{"compound": "interstitial H in amorphous In-Ga oxide (In:Ga = 1:1)", "system": "180-atom sample no. 3", "method": "HISS + transition-state theory with r2SCAN prefactors", "remark": "a learned potential made the glass; the activation energy is too high, to judge by measurements", "log10 of the diffusivity's Arrhenius prefactor in cm²/s (charge +1, 100 to 400 °C)": -0.8}
{"compound": "zinc-blende ZnSe", "space_group": "F-43m", "system": "P on Se's site, net spin 1 μB at charge 0 and 0 μB at charge -1", "method": "r2SCAN", "remark": "depends on the cell's size; such values missed their lab check", "emission width at 0 K (electron capture at charge 0) [eV]": 0.13}
{"compound": "amorphous In-Zn oxide (In:Zn = 2:1)", "system": "O atom (bonded to 2 In and 1 Zn; to 3 In and 1 Zn without the defect; 1.58 Å from the defect) at interstitial H (charge +1; as a hydroxyl; nearest metals In at 2.5 Å, In at 2.6 Å, Zn at 2.7 Å, In at 2.8 Å and Zn at 2.9 Å)", "method": "LAK on r2SCAN geometries", "remark": "such values missed their lab check; a learned potential made the glass", "quadrupole coupling C_Q of ¹⁷O [MHz]": -3.03}
{"compound": "β-Si3N4(10-10) with surface group densities of 4.5 nm⁻² for NH2 and 4.5 nm⁻² for NH", "system": "etch step (*N)2Si(OH)2 + H2O(g) → (*N)Si(OH)3 + *NH (H2O breaking the Si-N back bond; once the site has reacted with 1 H2O), 1.32 nm² surface cell", "method": "RPBE//r2SCAN+rVV10", "remark": "r2SCAN+rVV10 missed its lab check on barriers; a lower path may exist", "activation barrier (from the adsorbed state) [eV]": 2.30, "transition-state energy (relative to the separated reactants) [eV]": 2.05, "reverse barrier [eV]": 1.81}
{"compound": "In-site-doped InAs (F-43m) with 5.6×10²⁰ Sc atoms per cm³ (3.12% of that sublattice)", "system": "ordered neutral dopants, r2SCAN+rVV10 lattice parameters of the pristine host, spin-orbit coupling neglected", "method": "HSE06 on r2SCAN geometries", "remark": "not checked against measurements", "number of free carriers per dopant in the host's bands": 0.00, "calculated band gap of the undoped host [eV]": 0.381, "calculated gap between the doped cell's filled and empty bands (at the sampled k-points) [eV]": 0.548}
{"compound": "Ge", "system": "substitutional Au atom (Au_Ge), at the measured lattice, charge 0, spin 1/2, about Cs symmetry, nucleus: Ge with 3 Ge at 2.43 to 2.48 Å and 1 Au at 2.48 Å, with the most spin, mean of 2 alike", "method": "DD-PBE0 on HSE06 geometries", "remark": "sensitive to the k-mesh; rough, as it's sensitive to the k-mesh; the isotropic part lacks core polarization", "isotropic ⁷³Ge hyperfine coupling a [MHz]": -31.7, "axial ⁷³Ge hyperfine coupling b (A∥ = a + 2b) [MHz]": -6.66}
{"compound": "gaseous TaCl4(NMe2)", "system": "name: tetrachloro(dimethylamido)tantalum", "method": "G0W0@ωB97X-D3(BJ)//ωB97X-D3(BJ)", "remark": "not checked against measurements", "binding energy of occupied level 1 (counted from the highest, with levels of like energy grouped) [eV]": 10.1, "binding energy of occupied level 2 (counted from the highest, with levels of like energy grouped) [eV]": 10.6, "binding energy of occupied level 3 (counted from the highest, with levels of like energy grouped) [eV]": 11.3, "binding energy of occupied level 4 (counted from the highest, with levels of like energy grouped) [eV]": 12.0, "binding energy of occupied level 5 (counted from the highest, with levels of like energy grouped) [eV]": 12.2, "binding energy of occupied level 6 (counted from the highest, with levels of like energy grouped) [eV]": 12.9}
{"compound": "non-crystalline In–Ga–Zn oxide with [In]:[Ga]:[Zn] = 3:2:1", "system": "O atom (bonded to 2 In and 2 Ga; 2.58 Å from the defect) at an O vacancy holding one H (charge +1; as H on metal; the missing O was bonded to 1 In, 2 Ga and 1 Zn; nearest metals Ga at 1.8 Å, In at 2.0 Å, Ga at 2.6 Å, Zn at 3.1 Å and Ga at 3.2 Å)", "method": "LAK on r2SCAN geometries", "remark": "such values missed their lab check; a learned potential made the glass", "quadrupole coupling C_Q of ¹⁷O [MHz]": 1.98}
{"compound": "Si42C10O64 model of amorphous silicon oxycarbide containing 9 at.% carbon and no hydrogen", "system": "reaction Si-O + CH3OH → Si-OCH3 + H-O of one molecule with one Si-O bond, one bond selected for low ETS, r = 1.67 Å, CN(attacked Si) = 4 O, CN(leaving O) = 2 Si, θ(Si–O–Si) = 158°", "method": "rev-vdW-DF2 on r2SCAN+rVV10 geometries", "remark": "barely checked against measurements; the glass is a bond-switching model; probably about 0.2 eV too low, to judge by coupled cluster on molecules", "transition-state energy (relative to the free gas and the empty glass) [eV]": -0.35}
{"compound": "ZnTe:As (F-43m, [As] = 1.1×10²¹ cm⁻³, 6.25% of the Te sublattice)", "system": "ordered neutral dopants, r2SCAN+rVV10 lattice parameters of the pristine host, spin-orbit coupling neglected", "method": "TASK on r2SCAN geometries", "remark": "not checked against measurements", "Fermi level below the valence band edge (undoped host with as many holes in jellium) [eV]": 0.257}
{"compound": "a-Ga-Zn-O (cation ratio Ga:Zn = 1:1)", "system": "Ga atom (bonded to 5 O; 3.02 Å from the defect) at interstitial H (charge +1; as a hydroxyl; nearest metals Zn at 2.4 Å, Zn at 2.5 Å, Zn at 2.5 Å, Ga at 3.0 Å and Zn at 3.0 Å)", "method": "HSE06 on r2SCAN geometries", "remark": "such values missed their lab check; a learned potential made the glass; the sign means little, as η is near 1", "quadrupole coupling C_Q of ⁷¹Ga [MHz]": 7.5}
{"compound": "LaF3(0001) surface", "system": "ligand transfer F* + BBr3 → Br* + BFBr2, which hands Br to a top La atom (originally bonded to 9 F), 1.33 nm² surface cell", "method": "HSE06-D3(BJ)//r2SCAN+rVV10", "remark": "not checked against measurements", "adsorption energy before reaction (negative if bound) [eV]": -1.62, "reaction energy (from the separated reactants to the separated products) [eV]": -1.03, "reaction energy (from the separated reactants to the adsorbed products, before desorption) [eV]": -2.41, "desorption energy of the gaseous product [eV]": 1.38}
{"compound": "a-Ga-Zn-O (cation ratio Ga:Zn = 5:1)", "system": "14 O atoms (those within 4 Å of the defect) at an O vacancy holding one H (charge +1; as H on metal; the missing O was bonded to 3 Ga; nearest metals Ga at 1.8 Å, Ga at 1.8 Å, Ga at 2.0 Å, Zn at 2.9 Å and Ga at 3.0 Å)", "method": "r2SCAN", "remark": "not checked against measurements; a learned potential made the glass; without the cell's charged background, about 0.2 eV higher per unit of positive charge", "mean initial-state O 1s binding-energy shift (relative to the same atoms without the defect) [eV]": 0.09}
{"compound": "adsorbate-free Cu(100)", "system": "Mo atom (bonded to 2 O and 2 Cl, and to Cu of the surface) of intact adsorbed MoO2Cl2, surface coverage 0.99 nm⁻²", "method": "RPBE ΔSCF on r2SCAN+rVV10 geometries", "remark": "not checked against measurements; at best metastable, as a reacted form is lower; less sure for a transition metal in a compound", "core-level Mo 3d5/2 binding-energy shift (relative to Mo bonded to 2 O and 2 Cl in gaseous MoO2Cl2, after adding the adsorbate-free surface's work function) [eV]": -5.27}
{"compound": "interstitial O in amorphous InGaZnO4", "system": "at a site where it rests at charge 0 as a peroxide ion, with O bonded to Ga at 2.05 Å, and O bonded to In at 2.15 Å, In at 2.21 Å, In at 2.65 Å, Fermi level at the conduction band minimum, against ½O2", "method": "HSE06 (relaxed in HSE06)", "remark": "a learned potential made the glass; not checked against measurements, and a related check on crystals missed; one site in one model; includes a lasting rearrangement of the glass", "formation energy (charge -2) [eV]": -0.57}
{"compound": "HfZrO4", "space_group": "Pc", "system": "Ga on Hf's site next to a vacancy of O, on the O site with 2 Hf + 1 Zr neighbours at a mean 2.11 Å, net spin 1 μB at charge 0 and 0 μB at charge -1", "method": "HISS", "remark": "one charge is never the lowest (negative U)", "mass-weighted displacement ΔQ between the charge states (0/-1) [amu^½ Å]": 7.11, "largest displacement of an atom between the charge states (0/-1) [Å]": 0.80}